[r²SCAN+rVV10] lanthanum iron aluminum oxide La₂FeAlO₆ [I4/m] (remark: not the ground state): ΔHf = -3.2 eV/atom
[HSE06] Hg-Sn-Bi compound HgSnBi₂ [I-42d] (remark: doubtful: it includes the strain energy of another functional's geometry): ΔHf = 0.1 eV/atom
[MACE-MPA-0 (machine-learned potential)] MgIrRhAl [F-43m]: ΔHf = -0.8 eV/atom
[r²SCAN+rVV10] rhodium copper silicide Rh₂CuSi₂ [P4/mbm]: ΔHf = -0.6 eV/atom
[HSE06] WTa₄C₂N₃ [P3m1]: ΔHf = -0.8 eV/atom
[HSE06] Sr-Ag-Cu compound SrAgCu₂ [R-3m] (remark: doubtful: it includes the strain energy of another functional's geometry): ΔHf = -0.1 eV/atom
[r2SCAN] tantalum hafnium vanadium nitride Ta₂HfVN₄ [P4mm]: ΔHf = -1.2 eV/atom
[r2SCAN] copper carbodiimide [Cmcm] (remark: doubtful: a missing or small moment may come from starting with too little spin, or none): ΔHf = 0.3 eV/atom
[optB86b-vdW] calcium silver platinum germanide CaAgPtGe₂ [I-4m2]: ΔHf = -0.5 eV/atom
[RPA@r²SCAN] La₂Te₂S [R-3m]: ΔHf = -1.8 eV/atom
[HSE06] zirconium niobium aluminum carbide ZrNbAlC [P-6m2]: ΔHf = -0.7 eV/atom
[rVV10] PbP₂Te₄ [R-3m]: ΔHf = 0.1 eV/atom
[BLYP] Rh-Cu-Ti compound Rh₃CuTi₄ [P4/mmm] (remark: doubtful: it includes the strain energy of another functional's geometry): ΔHf = -0.6 eV/atom
[r2SCAN] gallium aluminum antimonide GaAl₃Sb₄ [Pmm2]: ΔHf = -0.3 eV/atom
[RPA@r²SCAN] Au2Zn [I4/mmm] (remark: doubtful: it includes the strain energy of another functional's geometry): ΔHf = -0.2 eV/atom
[HSE06] Hf-Rh-Pt compound HfRh₂Pt [P4/mmm]: ΔHf = -1.1 eV/atom